Calculated properties

Task: estimate the MS2 result for trigonal Nb6C5N in P-31m (remark: doubtful: it includes the strain energy of another functional's geometry).
Answer: formation energy from the elements -0.61 eV per atom

Task: estimate the r²SCAN result for orthorhombic CrWB8 in Pmn2_1 (at 8 GPa).
Answer: maximum distance from B to its first-shell neighbors 2.254 Å and relative change in volume ΔV/V0 -2.921 %

Task: estimate the HSE06 result for trigonal ZnGeTe in P3m1.
Answer: calculated band-gap energy 0.00 eV

Q: What does LDA give for RhSb3Se3S5 in Cm (remark: doubtful: it includes the strain energy of another functional's geometry)?
A: The formation energy from the elements is -0.37 eV per atom.

Task: estimate the PBEsol result for rhombohedral BiGa2FeO6 in R3 (remark: not the ground state).
Answer: bulk modulus B 164 GPa

Task: estimate the HSE06 result for cubic Cs2LiYI6 in Fm-3m (uniaxial strain ε = +2% along [110]).
Answer: calculated minimum direct energy gap 4.046 eV, energy relative to the unstrained structure 0.854 meV/atom and axial stress under uniaxial loading (tensile positive) 0.320 GPa

Task: estimate the PET-OMat-S (machine-learned potential) result for rhombohedral RuZrWN2 in R3m.
Answer: formation energy from the elements -0.51 eV per atom

Task: estimate the PBEsol result for hexagonal Cu3Bi in P6_3/mmc.
Answer: atomic volume 15.6 Å³/atom

Task: estimate the TM result for orthorhombic Nb2Co2GeSi in Pmc2_1.
Answer: near-Fermi-level density of states (DOS, window half-width ≈ 0.4 eV) 0.549 states/eV per atom

Task: estimate the r²SCAN result for rhombohedral Y6UO12 in R-3 (remark: doubtful).
Answer: direction-averaged hole mass mh (harmonic mean) 2.358 m0

Q: What does SevenNet-0 (machine-learned potential) give for orthorhombic Mn2Co3Si in Cmmm (remark: without LO-TO splitting)?
A: The ω_max(Γ) is 359 cm⁻¹.

Task: estimate the PET-OMAD-S (machine-learned potential) result for trigonal Nb4W5 in P-3m1.
Answer: elastic stiffness constant C44 78.40 GPa, VRH Poisson's ratio 0.348, polycrystalline longitudinal sound velocity 4.733 km/s, polycrystalline transverse sound velocity 2.284 km/s and Debye temperature ΘD from the average sound velocity 300.5 K